Computed values

At the r2SCAN level, La3Al2Sn4 in C2/m shows an aluminum electric field gradient (Vzz) of 1.05 ×10²¹ V/m², an Al-site field-gradient asymmetry parameter of 0.70, an Al NQCC (absolute value) of 3.73 MHz and a highest Al NQR frequency of 1.04 MHz. At the r2SCAN level, NbW2Mo in Immm shows a niobium electric field gradient (Vzz) of -1.83 ×10²¹ V/m², a Nb-site field-gradient asymmetry parameter of 0.69, a Nb NQCC (absolute value) of 14.1 MHz, a highest Nb NQR frequency of 2.26 MHz, a tungsten electric field gradient (Vzz) of -6.45 ×10²¹ V/m² and a W-site field-gradient asymmetry parameter of 0.71. According to r2SCAN, Ba3Ag9Al2 in Immm has an aluminum electric field gradient (Vzz) of 2.46 ×10²¹ V/m², an Al-site field-gradient asymmetry parameter of 0.17, an Al NQCC (absolute value) of 8.71 MHz and a highest Al NQR frequency of 2.60 MHz. At the r2SCAN level, Sr2NiCuGe4 in Amm2 shows a nickel electric field gradient (Vzz) of 2.55 ×10²¹ V/m², a Ni-site field-gradient asymmetry parameter of 0.38, a Ni NQCC (absolute value) of 10.0 MHz, a highest Ni NQR frequency of 5.12 MHz, a copper electric field gradient (Vzz) of 2.13 ×10²¹ V/m² and a Cu-site field-gradient asymmetry parameter of 0.07.